Computed values

formula & space group & theory & remark & result \\
\hline
Pd$_{3}$Cs$_{2}$F$_{12}$ & P$\bar{4}$m2, No. 115 & DFT-r2SCAN & - & max. atomic moment 1.33 μB; saturation magnetization 0.01 T; absolute spin polarisation at the Fermi level 76 %; min(E$_{non}$-FM) − E$_{FM}$ -13.6 meV per magnetic atom \\
Ni$_{3}$U$_{2}$Si$_{6}$ & Cmmm, No. 65 & DFT-r2SCAN & - & max. atomic moment 2.20 μB; saturation magnetization 0.00 T; absolute spin polarisation at the Fermi level 0.0 %; min(E$_{non}$-FM) − E$_{FM}$ -60 meV per magnetic atom \\
rubidium nickel tribromide & P6$_{3}$/mmc, No. 194 & DFT-PBE & - & max. atomic moment 1.39 μB; saturation magnetization 0.00 T; min(E$_{non}$-FM) − E$_{FM}$ -11 meV per magnetic atom \\
Ti$_{3}$MnN$_{4}$ & R$\bar{3}$m, No. 166 & DFT-r2SCAN & - & max. atomic moment 3.89 μB; saturation magnetization 0.00 T; absolute spin polarisation at the Fermi level 0.0 %; min(E$_{non}$-FM) − E$_{FM}$ -32 meV per magnetic atom \\
Rb2Mn7Se8 & C2 & r2SCAN+rVV10 & - & max. atomic moment 4.12 μB; saturation magnetization 0.12 T; min(E$_{non}$-FM) − E$_{FM}$ -355 meV per magnetic atom \\
V$_{2}$NaF$_{6}$ & P2/c, No. 13 & r2SCAN+U & the magnetic order is undecided & max. atomic moment 1.87 μB; saturation magnetization 0.50 T; absolute spin polarisation at the Fermi level 100 %; min(E$_{non}$-FM) − E$_{FM}$ 0.0 meV per magnetic atom \\
Tl2CuBeCl6 & P-1 & r2SCAN+rVV10 & - & max. atomic moment 0.58 μB; saturation magnetization 0.00 T; min(E$_{non}$-FM) − E$_{FM}$ -5 meV per magnetic atom \\
Mn3Ir4 & Cmcm & DFT-r2SCAN & - & max. atomic moment 3.46 μB; saturation magnetization 0.00 T; absolute spin polarisation at the Fermi level 0.0 %; min(E$_{non}$-FM) − E$_{FM}$ -319 meV per magnetic atom \\
CrInRb$_{2}$Cl$_{6}$ & Fm$\bar{3}$m, No. 225 & r2SCAN+U+rVV10 & - & max. atomic moment 2.96 μB; saturation magnetization 0.00 T; min(E$_{non}$-FM) − E$_{FM}$ -40 meV per magnetic atom \\
LiMn2Zn2P3 & P3m1 & r2SCAN+rVV10 & - & max. atomic moment 3.75 μB; saturation magnetization 0.00 T; min(E$_{non}$-FM) − E$_{FM}$ -432.9 meV per magnetic atom \\
Mn$_{4}$GeS$_{8}$ & F222, No. 22 & DFT-r2SCAN & - & max. atomic moment 3.44 μB; saturation magnetization 0.00 T; min(E$_{non}$-FM) − E$_{FM}$ -54 meV per magnetic atom \\
EuCaOTe & P4/nmm, No. 129 & DFT-r2SCAN & the magnetic order is undecided & max. atomic moment 6.62 μB; saturation magnetization 0.85 T; absolute spin polarisation at the Fermi level 90 %; min(E$_{non}$-FM) − E$_{FM}$ 0.0 meV per magnetic atom \\
Mo2S3 & P21/m & r2SCAN+D4 & the magnetic order is undecided & max. atomic moment 0.10 μB; saturation magnetization 0.02 T; absolute spin polarisation at the Fermi level 31 %; min(E$_{non}$-FM) − E$_{FM}$ 4 meV per magnetic atom \\
NbNTe & P4/nmm & r2SCAN+rVV10 & the magnetic order is undecided & max. atomic moment 0.11 μB; saturation magnetization 0.04 T; absolute spin polarisation at the Fermi level 65 %; min(E$_{non}$-FM) − E$_{FM}$ 3 meV per magnetic atom \\
GdOF & R-3m & DFT-PBE & - & max. atomic moment 6.80 μB; saturation magnetization 0.00 T; min(E$_{non}$-FM) − E$_{FM}$ -4.2 meV per magnetic atom \\
Ni$_{2}$Co & Pnma, No. 62 & DFT-r2SCAN & - & max. atomic moment 2.01 μB; saturation magnetization 1.22 T; absolute spin polarisation at the Fermi level 59 %; min(E$_{non}$-FM) − E$_{FM}$ 95 meV per magnetic atom \\